Calculated properties

Nb₂ScB₄ (space group No. 71) by r²SCAN -> ρ 6.05 g cm⁻³, ΔE vs. competing phases 3 meV per atom, cohesive energy per atom 6.82 eV/atom, N(EF) 0.23 per eV per atom
CuPt-ordered In₀.₅Ga₀.₅As (space group No. 160) by HSE -> theoretical bandgap 0.50 eV [experimental value: In0.5Ga0.5As (alloy, F-43m): band gap 0.72 eV (polycrystal, 300 K, direct, n = 5e16 to 2.5e18 cm-3, photoconductivity)]